Simulation summary

r2SCAN meta-GGA run on Li4SrIn4Ge4 (10-11) surface [P-3m1, #164] finished: E_vac − EF = 3.92 eV
r2SCAN meta-GGA run on YMgCu4 (131) surface [Cmmm, #65] finished: E_vac − EF = 3.75 eV
r2SCAN meta-GGA run on CuV8O20 (001) surface [P-1, #2] finished: E_vac − EF = 5.25 eV
r2SCAN meta-GGA run on Pt5Ge (011) surface [C2/m, #12] finished: E_vac − EF = 5.29 eV
r2SCAN meta-GGA run on NiTh4N4 (112) surface [P4/nmm, #129], without spin polarization finished: E_vac − EF = 2.28 eV
r2SCAN meta-GGA run on Mn2IrPt (212) surface [P4/mmm, #123] finished: E_vac − EF = 4.57 eV
r2SCAN meta-GGA run on W4Al (210) surface [I4/m, #87] finished: E_vac − EF = 4.64 eV
r2SCAN+rVV10 run on CoZn2Sn (100) surface [P4_2/mnm, #136], without spin polarization finished: E_vac − EF = 4.31 eV
r2SCAN meta-GGA run on Mn2FeRu (112) surface [I4/mmm, #139] finished: E_vac − EF = 4.68 eV
r2SCAN meta-GGA run on Ta2Nb6Ge (2-1-13) surface [R-3, #148] finished: E_vac − EF = 4.46 eV
r2SCAN meta-GGA run on MoMn2C (120) surface [Pnma, #62] finished: E_vac − EF = 3.82 eV
r2SCAN meta-GGA run on Hf2Ti5 [R-3m], (11-20) surface finished: E_vac − EF = 4.19 eV
r2SCAN meta-GGA run on PtGaAl [R-3m], (11-20) surface finished: E_vac − EF = 4.60 eV
r2SCAN meta-GGA run on LiVTe2 (101) surface [C2/m, #12] finished: E_vac − EF = 4.50 eV
r2SCAN meta-GGA run on MoFe3Al6Si2 (011) surface [C222, #21] finished: E_vac − EF = 4.46 eV
r2SCAN meta-GGA run on V3Mn2C4 (01-13) surface [P-3m1, #164] finished: E_vac − EF = 4.25 eV
r2SCAN meta-GGA run on Cs5Au6 (111) surface [P4/mmm, #123] finished: E_vac − EF = 2.25 eV
r2SCAN meta-GGA run on Fe4Rh3Pd [P4/mmm], (111) surface finished: E_vac − EF = 4.50 eV
r2SCAN meta-GGA run on TlZn2AuO4 (10-17) surface [R-3m, #166] finished: E_vac − EF = 5.17 eV
r2SCAN meta-GGA run on ScMnAu4 (110) surface [P4/mmm, #123] finished: E_vac − EF = 4.44 eV
r2SCAN meta-GGA run on Rh2O3 (011) surface [Immm, #71] finished: E_vac − EF = 6.10 eV
r2SCAN+rVV10 run on Cu3ZnTe4 (010) surface [Cm, #8] finished: E_vac − EF = 5.12 eV
r2SCAN meta-GGA run on V3Cr2GaSn2 [I4/m], (110) surface finished: E_vac − EF = 4.25 eV
r2SCAN+rVV10 run on SrSbAs2 (001) surface [C2/m, #12] finished: E_vac − EF = 2.97 eV
r2SCAN+rVV10 run on NbS3-HP [P21/m], (001) surface finished: E_vac − EF = 4.60 eV
r2SCAN meta-GGA run on Th2Mn3Al [R-3m], (11-26) surface finished: E_vac − EF = 3.45 eV
r2SCAN meta-GGA run on HfZr2Ta2Al2Si (210) surface [Cmcm, #63] finished: E_vac − EF = 4.13 eV
r2SCAN meta-GGA run on YCo (101) surface [I4_1/amd, #141] finished: E_vac − EF = 2.81 eV
r2SCAN meta-GGA run on PaOs3B [Pm-3m], (111) surface finished: E_vac − EF = 4.74 eV
r2SCAN meta-GGA run on MoMn (211) surface [Pm-3m, #221] finished: E_vac − EF = 3.83 eV
r2SCAN meta-GGA run on HfZn3 [P63/mmc], (0001) surface finished: E_vac − EF = 3.96 eV
r2SCAN meta-GGA run on WN2 [P63/mmc], (0001) surface finished: E_vac − EF = 6.74 eV